According to DFT-r2SCAN, Y replacing Hf (Y<sub>Hf</sub>) in monoclinic HfO<sub>2</sub> (charge -1, atom: Hf with 7 O at 2.03 to 2.25 Å, 3.3 Å from the defect) has a ground-state partial charge on hafnium from Bader analysis of 2.64 e and a Bader charge difference Δq of Hf (defective minus pristine crystal) of -0.01 e.